{"formula": "InGaAlSb3 (indium gallium aluminum antimonide)", "sg": "Cm", "case": "-1.5% uniaxial strain along [001]", "xc": "SevenNet-0 (machine-learned potential)", "E(ε) − E(0) [meV per atom]": 0.708, "uniaxial stress σ (positive in tension) [GPa]": -0.461}
{"formula": "sodium oxide (Na2O)", "sg": "Fd-3m", "case": "-2% biaxial strain in the (111) plane", "xc": "PET-OMAD-S+D3(BJ) (machine-learned potential)", "E(ε) − E(0) [meV per atom]": 2.256, "direction-averaged in-plane stress σip (positive for tension) [GPa]": -0.427}
{"formula": "C2H8ClN5O", "sg": "P-1", "case": "-4.5% uniaxial strain along [001]", "xc": "r2SCAN+D4", "E(ε) − E(0) [meV per atom]": 1.962, "uniaxial stress σ (positive in tension) [GPa]": -0.965}
{"formula": "In4PbGe3Te4", "sg": "Pm", "case": "+2.25% biaxial strain in the (001) plane, other dimensions held", "xc": "HSE06+D3(BJ)", "E(ε) − E(0) [meV per atom]": 7.218, "direction-averaged in-plane stress σip (positive for tension) [GPa]": 1.666}
{"formula": "Ta8NbV5", "sg": "Pm", "case": "-3% uniaxial strain along [100]", "xc": "MACE-MPA-0 (machine-learned potential)", "E(ε) − E(0) [meV per atom]": 4.992, "uniaxial stress σ (positive in tension) [GPa]": -3.224}
{"formula": "AgCuHgSnTe4", "sg": "I-4", "case": "+3% uniaxial strain along [100], other dimensions held", "xc": "SevenNet-0 (machine-learned potential)", "E(ε) − E(0) [meV per atom]": 4.429, "uniaxial stress σ (positive in tension) [GPa]": 1.406}
{"formula": "SrPbCu4O6", "sg": "C2/m", "case": "-1.5% uniaxial strain along [100]", "xc": "GGA-PBEsol", "E(ε) − E(0) [meV per atom]": 1.951, "uniaxial stress σ (positive in tension) [GPa]": -3.059}
{"formula": "SnGe2SSe5", "sg": "Cm", "case": "+2.4% biaxial strain in the (001) plane, other dimensions held", "xc": "rev-vdW-DF2", "E(ε) − E(0) [meV per atom]": 11.50, "direction-averaged in-plane stress σip (positive for tension) [GPa]": 3.141}
{"formula": "V5MnSi2 (vanadium manganese silicide)", "sg": "P-4m2", "case": "-0.75% uniaxial strain along [001]", "xc": "PET-MAD-S 1.6 (machine-learned potential)", "E(ε) − E(0) [meV per atom]": 0.577, "uniaxial stress σ (positive in tension) [GPa]": -2.129}
{"formula": "Sn3GeSe4", "sg": "R3m", "case": "-0.5% uniaxial strain along [0001]", "xc": "DFT-LDA", "E(ε) − E(0) [meV per atom]": 0.068, "uniaxial stress σ (positive in tension) [GPa]": -0.166}
{"formula": "Ca4GeTe2S3", "sg": "C2", "case": "-0.8% uniaxial strain along [100]", "xc": "SevenNet-l3i5 (machine-learned potential)", "E(ε) − E(0) [meV per atom]": 0.346, "uniaxial stress σ (positive in tension) [GPa]": -0.512}
{"formula": "cinnabar (mercury sulfide)", "sg": "P3_221", "case": "+1.5% biaxial strain in the (11-20) plane, other dimensions held", "xc": "rev-vdW-DF2", "E(ε) − E(0) [meV per atom]": 1.686, "direction-averaged in-plane stress σip (positive for tension) [GPa]": 0.708}
{"formula": "Sr4In3AuN4 (strontium indium gold nitride)", "sg": "I4mm", "case": "+1.5% biaxial strain in the (001) plane", "xc": "MACE-MPA-0 (machine-learned potential)", "E(ε) − E(0) [meV per atom]": 2.892, "direction-averaged in-plane stress σip (positive for tension) [GPa]": 1.454}
{"formula": "intermetallic IrAl8", "sg": "I4/mmm", "case": "-2.25% biaxial strain in the (110) plane", "xc": "PET-OMAD-S (machine-learned potential)", "E(ε) − E(0) [meV per atom]": 9.079, "direction-averaged in-plane stress σip (positive for tension) [GPa]": -4.484}
{"formula": "SnGe4Se3Te2", "sg": "I4mm", "case": "-1% biaxial strain in the (110) plane", "xc": "GGA-PBEsol", "E(ε) − E(0) [meV per atom]": 2.301, "direction-averaged in-plane stress σip (positive for tension) [GPa]": -1.428}
{"formula": "MgCd4O5 (magnesium cadmium oxide)", "sg": "I4/m", "case": "-2% uniaxial strain along [100]", "xc": "r2SCAN meta-GGA", "E(ε) − E(0) [meV per atom]": 2.569, "uniaxial stress σ (positive in tension) [GPa]": -3.252}
{"formula": "nevskite (BiSe)", "sg": "P-3m1", "case": "+4.5% shear strain between [11-20] and [0001]", "xc": "rVV10", "E(ε) − E(0) [meV per atom]": 4.769, "shear stress τ [GPa]": 1.072}
{"formula": "intermetallic Pd3Zn2In", "sg": "P4/mmm", "case": "-2.4% uniaxial strain along [100]", "xc": "PET-MAD-S 1.6 (machine-learned potential)", "E(ε) − E(0) [meV per atom]": 1.419, "uniaxial stress σ (positive in tension) [GPa]": -1.357}
{"formula": "Ga4Al2PSb5", "sg": "R3", "case": "-3% biaxial strain in the (10-10) plane", "xc": "SevenNet-0 (machine-learned potential)", "E(ε) − E(0) [meV per atom]": 11.01, "direction-averaged in-plane stress σip (positive for tension) [GPa]": -2.003}
{"formula": "lead dioxide (PbO2)", "sg": "Pnma", "case": "+0.75% biaxial strain in the (010) plane", "xc": "r2SCAN meta-GGA", "E(ε) − E(0) [meV per atom]": 0.673, "direction-averaged in-plane stress σip (positive for tension) [GPa]": 1.372}
{"formula": "TiPt7", "sg": "I4/mmm", "case": "+1% biaxial strain in the (001) plane", "xc": "PET-OMat-S (machine-learned potential)", "E(ε) − E(0) [meV per atom]": 2.120, "direction-averaged in-plane stress σip (positive for tension) [GPa]": 2.171}
{"formula": "YRuPO", "sg": "P4/nmm", "case": "+1% biaxial strain in the (001) plane, other dimensions held", "xc": "SevenNet-0 (machine-learned potential)", "E(ε) − E(0) [meV per atom]": 3.891, "direction-averaged in-plane stress σip (positive for tension) [GPa]": 3.873}
{"formula": "tetragonal calcium titanate", "sg": "I4/mcm", "case": "+0.75% uniaxial strain along [110]", "xc": "GGA-PBEsol", "E(ε) − E(0) [meV per atom]": 0.526, "uniaxial stress σ (positive in tension) [GPa]": 2.105}
{"formula": "LuCuO2 (lutetium copper oxide)", "sg": "R-3m", "case": "-2.4% uniaxial strain along [1-100]", "xc": "MACE-MPA-0 (machine-learned potential)", "E(ε) − E(0) [meV per atom]": 4.092, "uniaxial stress σ (positive in tension) [GPa]": -3.668}